First-principles data

Rb2FBr in No. 127, uniaxial strain ∥ [100]: +1%, transverse dimensions constant / PBE / average nearest-neighbor distance 2.968 angstrom / shortest center-to-vertex distance in the F coordination polyhedron 2.754 angstrom / longest F bond length in the first coordination shell 2.754 angstrom
ordered Mg0.5Cd0.5Cl2, sheet, ΔL/L0 = +4% along the in-plane direction orthogonal to a shortest lattice vector, other dimensions clamped / PBEsol / average nearest-neighbor distance 2.547 angstrom / thickness d from the bottommost to the topmost atom 2.775 angstrom / shortest center-to-vertex distance in the Cl coordination polyhedron 2.521 angstrom / longest Cl bond length in the first coordination shell 2.679 angstrom
Al2AsPO8 in I-4, +2.4% biaxial strain in the (001) plane, other dimensions held / PBEsol / average nearest-neighbor distance 1.636 angstrom / shortest center-to-vertex distance in the P coordination polyhedron 1.534 angstrom / longest P bond length in the first coordination shell 1.535 angstrom
manganese telluride, sheet, lattice fixed to that of CuTe / PBE / average nearest-neighbor distance 2.548 angstrom / thickness d from the bottommost to the topmost atom 3.626 angstrom / mean Mn-site bond distance (CN = 8) 2.599 angstrom
SnSiCS, sheet / PBEsol / average nearest-neighbor distance 2.007 angstrom / thickness d from the bottommost to the topmost atom 3.901 angstrom / lattice parameter a 3.469 angstrom / mean Sn-site bond distance (CN = 3) 2.247 angstrom
Ru2LaKO6 in No. 123, -3% biaxial strain in (100), no Poisson relaxation / PBEsol / average nearest-neighbor distance 2.044 angstrom / shortest center-to-vertex distance in the K coordination polyhedron 2.751 angstrom / longest K bond length in the first coordination shell 2.847 angstrom
ordered Sn0.25Ge0.75 in No. 156, +3% shear deformation between [1-100] and [0001] / PBE / average nearest-neighbor distance 2.548 angstrom / shortest center-to-vertex distance in the Sn coordination polyhedron 2.622 angstrom / longest Sn bond length in the first coordination shell 2.694 angstrom
WMoO5 in No. 107, lattice fixed to that of TiWO5 / LDA / average nearest-neighbor distance 1.850 angstrom / mean Mo-site bond distance (CN = 5) 1.858 angstrom
HfAl2SrO6 in No. 44, lattice fixed to that of SrAl2TiO6 / PBE / average nearest-neighbor distance 1.965 angstrom / mean Hf-site bond distance (CN = 5) 2.112 angstrom
Ti3NbO8 in No. 12, uniaxial strain ∥ [100]: +2.4%, transverse dimensions constant / PBE / average nearest-neighbor distance 1.989 angstrom / shortest center-to-vertex distance in the Nb coordination polyhedron 2.004 angstrom / longest Nb bond length in the first coordination shell 2.048 angstrom
BiAu2SbS4 in No. 9, under uniaxial strain of +1.5% in the [001] direction / PBE / average nearest-neighbor distance 2.395 angstrom / shortest center-to-vertex distance in the Bi coordination polyhedron 2.541 angstrom
Ga2BiScO6 in No. 146, lattice fixed to that of YBiGa2O6 / PBE / average nearest-neighbor distance 2.038 angstrom / mean Sc-site bond distance (CN = 6) 2.179 angstrom
CoS2 in Pa-3 / PBEsol (remark: doubtful) / average nearest-neighbor distance 2.206 angstrom
Ta5N6 in No. 193, uniaxial strain ∥ [11-20]: +1.6%, transverse dimensions constant / PBE / average nearest-neighbor distance 2.159 angstrom / shortest center-to-vertex distance in the Ta coordination polyhedron 2.142 angstrom / longest Ta bond length in the first coordination shell 2.219 angstrom
zinc-blende cadmium selenide, +1.5% biaxial strain in (111), no Poisson relaxation / PBEsol / average nearest-neighbor distance 2.658 angstrom / shortest center-to-vertex distance in the Cd coordination polyhedron 2.658 angstrom / longest Cd bond length in the first coordination shell 2.665 angstrom
W3NbS7Se in No. 6, +2% biaxial strain in (001), no Poisson relaxation / PBE+D3(BJ) / average nearest-neighbor distance 2.435 angstrom / shortest center-to-vertex distance in the W coordination polyhedron 2.414 angstrom / longest W bond length in the first coordination shell 2.554 angstrom